hybrid DFT (HSE06) run on In5P4Sb in Cm finished: volume = 27 Å³ per atom
DFT (PBEsol) run on MnCoPtAl in F-43m, (110) face, 6.3 Å thick film finished: specific surface energy = 2.2 J/m²
hybrid DFT (HSE06) run on TlCu2InCl6 in R-3, Pb substituting for In, 1 in 4 finished: calculated width of the largest electronic gap close to EF = 2.450 eV, calculated HOMO-LUMO gap = 0.187 eV, total magnetization of the cell = 1 μB, largest on-site spin moment = 0.090 μB
r²SCAN+SOC run on MgHfZrZn in P4mm, W substituting for Hf, 1 in 8 finished: electronic DOS in a window of about ±0.4 eV centered on the Fermi energy = 0.669 states/eV per atom
DFT (PBEsol) run on OsRuP4 in P2/m finished: frequency of the lowest Γ-point optical mode (negative values denote imaginary frequencies) = 174.3 cm^-1
AM05 run on Mg5Sc3 in Cmmm, neutral Sc vacancy (V_Sc) (14-fold site), Mg-rich environment, 32 atoms per supercell (remark: doubtful: it includes the strain energy of another functional's geometry) finished: formation energy E_f = 1.2 eV
PET-MAD-S 1.6 (machine-learned potential) run on AgGa3Al in P63mc (remark: without LO-TO splitting) finished: ω_max(Γ) = 252 cm^-1
DFT (r2SCAN) run on MgGeP2O8 in C2/m, neutral Ge vacancy, 48-atom cell finished: mean radial shift ⟨Δr⟩ of the defect's first neighbours (negative if inward) = 0.219 Å, largest displacement magnitude among host-lattice atoms = 0.304 Å